Ni2Rh2Zn3 (space group No. 12) by DFT-r2SCAN → second-order elastic constant C46 12.4 GPa